Simulation summary

Compound  Symmetry  Functional  Remark  Result  lab value
9R-BaMnO3  No. 166  r²SCAN+U  -  largest atomic moment 2.57 μB; magnetisation 0.00 T; lead of parallel spins over the best other order -64 meV per magnetic atom  BaMnO3 (hexagonal, P63/mmc): ordered moment 3 μB (for Mn, 1.8 K)
MnFe2Ga3  P4/mmm  DFT (r2SCAN)  -  largest atomic moment 3.24 μB; magnetisation 0.00 T; size of the spin polarisation at Fermi level 0.00 %; lead of parallel spins over the best other order -96 meV per magnetic atom  -
Mn15Co4Ga  No. 123  DFT (r2SCAN)  -  largest atomic moment 3.74 μB; magnetisation 1.02 T; size of the spin polarisation at Fermi level 18 %; lead of parallel spins over the best other order -175 meV per magnetic atom  -
Ti2V2Co  No. 139  DFT (r2SCAN)  the magnetic order is undecided  largest atomic moment 1.19 μB; magnetisation 0.00 T; size of the spin polarisation at Fermi level 0.00 %; lead of parallel spins over the best other order -3 meV per magnetic atom  -